Computed values

r2SCAN+rVV10 gives wurtzite Al0.75Sc0.25N with 6.25% Be on the cation sublattice compensated by V_N on 2.08% of N sites (stress-free, one quasi-random Al33Sc12Be3N47 cell, single domain) (remark: this method missed its lab check) a piezoelectric constant d33 of 13.8 pm/V, a piezoelectric constant d31 of -5.2 pm/V, a piezoelectric constant d15 of -2.5 pm/V and a piezoelectric constant d33,f of a clamped film (along c) of 8.65 pm/V.
r2SCAN+rVV10 gives polar orthorhombic (Pca21) Hf0.5Zr0.5O2 with Al on 12.5% of the cation sites and Ta on 12.5% of the cation sites (stress-free, one quasi-random Hf12Zr12Al4Ta4O64 cell, single domain, axis 1 the long one and 3 along the polarization as counted from fluorite) (remark: not checked against measurements; uncertain, as one strain is very soft; functionals disagree widely) a piezoelectric constant d33 of -4.5 pm/V.
r2SCAN+rVV10 gives wurtzite GaN with In on 41.7% of the cation sites (stress-free, one quasi-random Ga28In20N48 cell, single domain) (remark: this method missed its lab check) a piezoelectric constant d33 of 4.8 pm/V, a piezoelectric constant d31 of -2.4 pm/V, a piezoelectric constant d15 of -5.3 pm/V and a piezoelectric constant d33,f of a clamped film (along c) of 3.24 pm/V.
HSE06 hybrid DFT predicts that Al,Ce-codoped polar orthorhombic (Pca2_1) HfO2 with Al on 6.25% and Ce on 3.12% of the cation sites and compensating vacancies on 1.56% of the O sites (stress-free, one quasi-random Hf29Al2CeO63 cell, single domain, axis 1 the long one and 3 along the polarization as counted from fluorite) (remark: not checked against measurements) has a piezoelectric constant d33 of -2.1 pm/V, a piezoelectric constant d31 of -4.1 pm/V, a piezoelectric constant d32 of -1.4 pm/V, a piezoelectric constant d15 of -3.7 pm/V, a piezoelectric constant d24 of 7.2 pm/V and a piezoelectric constant d33,f of a clamped film (along c) of -3.56 pm/V.
DFT-LDA predicts that wurtzite AlN with Be on 8.33% of the cation sites and Hf on 8.33% of the cation sites (stress-free, one quasi-random Al40Be4Hf4N48 cell, single domain) (remark: the same calculation in r2SCAN+rVV10 missed its lab check) has a piezoelectric constant d33 of 10.8 pm/V, a piezoelectric constant d31 of -4.1 pm/V, a piezoelectric constant d15 of -3.0 pm/V and a piezoelectric constant d33,f of a clamped film (along c) of 7.31 pm/V.
r2SCAN meta-GGA predicts that w-AlN:(Mg,O) with Mg substituting 2.08% of cations and O substituting 2.08% of anions (stress-free, one quasi-random Al47MgN47O cell, single domain) (remark: the same calculation in r2SCAN+rVV10 missed its lab check) has a piezoelectric constant d33 of 5.1 pm/V, a piezoelectric constant d31 of -2.1 pm/V, a piezoelectric constant d15 of -2.5 pm/V and a piezoelectric constant d33,f of a clamped film (along c) of 3.97 pm/V.
r2SCAN+rVV10 gives polar orthorhombic (Pca21) HfO2 with Sc on 12.5% of the cation sites and F on 6.25% of the anion sites (stress-free, one quasi-random Hf28Sc4O60F4 cell, single domain, axis 1 the long one and 3 along the polarization as counted from fluorite) (remark: not checked against measurements) a piezoelectric constant d33 of -1.6 pm/V, a piezoelectric constant d31 of -2.5 pm/V, a piezoelectric constant d32 of -2.0 pm/V, a piezoelectric constant d15 of -2.8 pm/V, a piezoelectric constant d24 of 5.6 pm/V and a piezoelectric constant d33,f of a clamped film (along c) of -2.98 pm/V.
DFT (PBEsol) gives polar orthorhombic ZrO2 (space group 29) with cation-site Co at 9.38% and compensating O vacancies on 4.69% of the O sublattice (stress-free, one quasi-random Zr29Co3O61 cell, single domain, axis 1 the long one and 3 along the polarization as counted from fluorite) (remark: not checked against measurements; the gap is narrow, which makes responses unsure) a piezoelectric constant d33 of -1.1 pm/V, a piezoelectric constant d31 of 0.7 pm/V, a piezoelectric constant d32 of -3.1 pm/V, a piezoelectric constant d15 of -0.5 pm/V, a piezoelectric constant d24 of 10.9 pm/V and a piezoelectric constant d33,f of a clamped film (along c) of -2.08 pm/V.
DFT (PBEsol) gives polar orthorhombic (Pca21) ZrO2 with Dy on 6.25% of the cation sites and compensating vacancies on 1.56% of the O sites (stress-free, one quasi-random Zr30Dy2O63 cell, single domain, axis 1 the long one and 3 along the polarization as counted from fluorite) (remark: not checked against measurements) a piezoelectric constant d33 of -2.5 pm/V, a piezoelectric constant d31 of -1.2 pm/V, a piezoelectric constant d32 of -3.3 pm/V, a piezoelectric constant d15 of -2.5 pm/V, a piezoelectric constant d24 of 9.9 pm/V and a piezoelectric constant d33,f of a clamped film (along c) of -4.01 pm/V.
DFT-LDA predicts that Sb-doped wurtzite GaN with Sb on 16.7% of cation sites (stress-free, one quasi-random Ga40Sb8N48 cell, single domain) (remark: the same calculation in r2SCAN+rVV10 missed its lab check; the gap is narrow, which makes responses unsure) has a piezoelectric constant d33 of 0.8 pm/V, a piezoelectric constant d31 of -0.5 pm/V, a piezoelectric constant d15 of -3.8 pm/V and a piezoelectric constant d33,f of a clamped film (along c) of 0.52 pm/V.
r2SCAN+rVV10 predicts that wurtzite ZnO co-doped with Na (4.17% of cation sites) and In (4.17% of cation sites) (stress-free, one quasi-random Zn44Na2In2O48 cell, single domain) (remark: this method missed its lab check) has a piezoelectric constant d33 of 15.6 pm/V, a piezoelectric constant d31 of -7.4 pm/V, a piezoelectric constant d15 of -15.0 pm/V and a piezoelectric constant d33,f of a clamped film (along c) of 7.16 pm/V.
DFT (PBEsol) predicts that polar orthorhombic HfO2 (space group 29) with cation-site Sm at 6.25% and compensating O vacancies on 1.56% of the O sublattice (stress-free, one quasi-random Hf30Sm2O63 cell, single domain, axis 1 the long one and 3 along the polarization as counted from fluorite) (remark: not checked against measurements) has a piezoelectric constant d33 of -2.4 pm/V, a piezoelectric constant d31 of -2.3 pm/V, a piezoelectric constant d32 of -2.1 pm/V, a piezoelectric constant d15 of -2.8 pm/V, a piezoelectric constant d24 of 7.6 pm/V and a piezoelectric constant d33,f of a clamped film (along c) of -3.79 pm/V.
r2SCAN+rVV10 predicts that wurtzite AlN co-doped with Zn (16.7% of cation sites) and Ta (8.33% of cation sites) (stress-free, one quasi-random Al36Zn8Ta4N48 cell, single domain) (remark: this method missed its lab check) has a piezoelectric constant d33 of 6.6 pm/V, a piezoelectric constant d31 of -2.6 pm/V, a piezoelectric constant d15 of -2.7 pm/V and a piezoelectric constant d33,f of a clamped film (along c) of 4.79 pm/V.
r2SCAN+rVV10 predicts that polar orthorhombic HfO2 (space group 29) with cation-site Eu at 12.5% and compensating O vacancies on 3.12% of the O sublattice (stress-free, one quasi-random Hf28Eu4O62 cell, single domain, axis 1 the long one and 3 along the polarization as counted from fluorite) (remark: not checked against measurements) has a piezoelectric constant d33 of -1.5 pm/V, a piezoelectric constant d31 of 1.9 pm/V, a piezoelectric constant d32 of -3.1 pm/V, a piezoelectric constant d15 of 4.4 pm/V, a piezoelectric constant d24 of 8.3 pm/V and a piezoelectric constant d33,f of a clamped film (along c) of -2.01 pm/V.
DFT (PBEsol) predicts that wurtzite GaN co-doped with Zn (25% of cation sites) and Si (25% of cation sites) (stress-free, one quasi-random Ga24Zn12Si12N48 cell, single domain) (remark: the same calculation in r2SCAN+rVV10 missed its lab check) has a piezoelectric constant d33 of 2.8 pm/V, a piezoelectric constant d31 of -1.5 pm/V, a piezoelectric constant d15 of -3.1 pm/V and a piezoelectric constant d33,f of a clamped film (along c) of 2.06 pm/V.
r2SCAN+rVV10 predicts that Y-doped wurtzite Ga0.75Sc0.25N with Y on 16.7% of cation sites (stress-free, one quasi-random Ga28Sc12Y8N48 cell, single domain) (remark: this method missed its lab check) has a piezoelectric constant d33 of 24.3 pm/V, a piezoelectric constant d31 of -9.3 pm/V, a piezoelectric constant d15 of -4.0 pm/V and a piezoelectric constant d33,f of a clamped film (along c) of 12.22 pm/V.
r2SCAN+rVV10 gives polar orthorhombic (Pca21) Hf0.5Zr0.5O2 with Ce on 9.38% of the cation sites (stress-free, one quasi-random Zr15Hf14Ce3O64 cell, single domain, axis 1 the long one and 3 along the polarization as counted from fluorite) (remark: not checked against measurements) a piezoelectric constant d33 of -2.9 pm/V, a piezoelectric constant d31 of -2.2 pm/V, a piezoelectric constant d32 of -2.2 pm/V, a piezoelectric constant d15 of -2.2 pm/V, a piezoelectric constant d24 of 8.0 pm/V and a piezoelectric constant d33,f of a clamped film (along c) of -4.42 pm/V.
r2SCAN meta-GGA gives Lu-doped wurtzite GaN with Lu on 4.17% of cation sites (stress-free, one quasi-random Ga46Lu2N48 cell, single domain) (remark: the same calculation in r2SCAN+rVV10 missed its lab check) a piezoelectric constant d33 of 3.0 pm/V, a piezoelectric constant d31 of -1.5 pm/V, a piezoelectric constant d15 of -3.1 pm/V and a piezoelectric constant d33,f of a clamped film (along c) of 2.19 pm/V.
DFT (PBEsol) predicts that polar orthorhombic (Pca2_1) HfO2, Al on 6.25% of cation sites, compensating O vacancies on 1.56% of O sites, uncompensated O vacancies on 1.56% of O sites (stress-free, one quasi-random Hf30Al2O62 cell, single domain, axis 1 the long one and 3 along the polarization as counted from fluorite) (remark: not checked against measurements) has a piezoelectric constant d33 of -2.3 pm/V, a piezoelectric constant d31 of -4.2 pm/V, a piezoelectric constant d32 of -1.2 pm/V, a piezoelectric constant d15 of -6.2 pm/V, a piezoelectric constant d24 of 10.5 pm/V and a piezoelectric constant d33,f of a clamped film (along c) of -3.80 pm/V.
DFT-LDA gives Y-doped wurtzite GaN with Y on 25% of cation sites (stress-free, one quasi-random Ga36Y12N48 cell, single domain) (remark: the same calculation in r2SCAN+rVV10 missed its lab check) a piezoelectric constant d33 of 12.5 pm/V, a piezoelectric constant d31 of -5.5 pm/V, a piezoelectric constant d15 of -5.4 pm/V and a piezoelectric constant d33,f of a clamped film (along c) of 7.14 pm/V.
DFT (PBEsol) predicts that hexagonal wurtzite Al0.67Sc0.33N with 2.08% anion-site P doping (stress-free, one quasi-random Al32Sc16PN47 cell, single domain) (remark: the same calculation in r2SCAN+rVV10 missed its lab check) has a piezoelectric constant d33 of 25.8 pm/V, a piezoelectric constant d31 of -9.2 pm/V, a piezoelectric constant d15 of -2.6 pm/V and a piezoelectric constant d33,f of a clamped film (along c) of 13.66 pm/V.
r2SCAN meta-GGA predicts that wurtzite Al0.75Sc0.25N with Si on 18.8% of the cation sites and compensating vacancies on 6.25% of the cation sites (stress-free, one quasi-random Al24Sc12Si9N48 cell, single domain) (remark: the same calculation in r2SCAN+rVV10 missed its lab check) has a piezoelectric constant d33 of 19.7 pm/V, a piezoelectric constant d31 of -6.3 pm/V, a piezoelectric constant d15 of -1.7 pm/V and a piezoelectric constant d33,f of a clamped film (along c) of 12.91 pm/V.
r2SCAN meta-GGA gives In-doped wurtzite Al0.67Sc0.33N with In on 2.08% of cation sites (stress-free, one quasi-random Al31Sc16InN48 cell, single domain) (remark: the same calculation in r2SCAN+rVV10 missed its lab check) a piezoelectric constant d33 of 20.4 pm/V, a piezoelectric constant d31 of -7.4 pm/V, a piezoelectric constant d15 of -2.4 pm/V and a piezoelectric constant d33,f of a clamped film (along c) of 11.23 pm/V.
DFT-LDA gives polar orthorhombic (Pca2_1) HfO2, Sc on 6.25% of cation sites, compensating O vacancies on 1.56% of O sites, uncompensated O vacancies on 1.56% of O sites (stress-free, one quasi-random Hf30Sc2O62 cell, single domain, axis 1 the long one and 3 along the polarization as counted from fluorite) (remark: not checked against measurements) a piezoelectric constant d33 of -2.8 pm/V, a piezoelectric constant d31 of -0.9 pm/V, a piezoelectric constant d32 of -1.8 pm/V, a piezoelectric constant d15 of -1.2 pm/V, a piezoelectric constant d24 of 8.4 pm/V and a piezoelectric constant d33,f of a clamped film (along c) of -3.69 pm/V.